First-principles data

Within PET-OMat-S (machine-learned potential), Hg2TeSe [P-4m2] is found to have a mixing energy relative to HgTe and HgSe in the F-43m structure of 7.059 meV/atom.